Calculations on brittle cleavage parallel to the (101) crystallographic plane of palladium monosilicide (Pnma) (MnP-type, b < a < c, cleaved between atomic layers 0.85 Å apart, both faces Si-terminated) with DFT-r2SCAN yield a decohesion stress at 0.15 Å opening without atomic relaxation of 13.1 GPa, a decohesion stress at 0.3 Å opening without atomic relaxation of 20.5 GPa, a decohesion stress at 0.45 Å opening without atomic relaxation of 24.0 GPa, a decohesion stress at 0.6 Å opening without atomic relaxation of 24.9 GPa, a decohesion stress at 0.8 Å opening without atomic relaxation of 22.9 GPa and a decohesion stress at 1.05 Å opening without atomic relaxation of 17.6 GPa.